Calculated properties

HfSeH₂ (R3̄m), 2D sheet, 3L by rVV10 => ionization potential 5.62 eV
MnPdAu₄Ni₆ (Pmm2) by MACE-MPA-0 (machine-learned potential) => energy of formation 0.10 eV per atom
AgCuF6 (R-3) by SevenNet-0+D3(BJ) (machine-learned potential) => elastic constant C44 21.59 GPa, Poisson's ratio (Hill average) 0.301, longitudinal speed of sound in a polycrystal 2.938 km/s, transverse speed of sound in a polycrystal 1.568 km/s, elastic Debye temperature 221.9 K
HfZrCu₆ (R3̄), (112̄0) slab, slab thickness = 7.4 Å by r²SCAN+D3(BJ)-ATM => theoretical band gap 0.00 eV
Cu₂AlBSe₄ (I4̄), (100) slab, slab thickness = 8.1 Å by PET-MAD-S 1.6 (machine-learned potential) (remark: doubtful: the cells may differ in a second way, such as a distortion that only some of them made, so their differences needn't come from the stated change) => surface energy 0.87 J/m²
Hf4AlC3 (P63/mmc), N substituting for C (site 1 of 2), 4.17% N by LDA => density of states within about 0.4 eV of the Fermi level 0.237 states/eV per atom
Ge₃Sb₂Se₃Te₃ (Cm), In replacing Ge (site 2 of 3), 1-in-9 replacement by LDA => density of states within about 0.4 eV of the Fermi level 0.305 states/eV per atom
La₂O₃ (R3̄c) by PBEsol => energy of formation -3.43 eV per atom [experimental value: La2O3 (A-type, P-3m1): formation enthalpy -1793.7 kJ/mol (298 K)]
Rh2In3 (P-3m1), (0001) surface, 5.5 Å film by r2SCAN => surface energy 1.07 J/m²
LaIrIn₂ (Cmcm), (001) slab, slab thickness = 8.1 Å by PBEsol => work function 3.81 eV
MgPtIn (F4̄3m) by PBEsol+SOC => density of states within about 0.4 eV of the Fermi level 0.440 states/eV per atom
Be₂SnGeP₄ (I4̄) by HSE06 => theoretical band gap 1.66 eV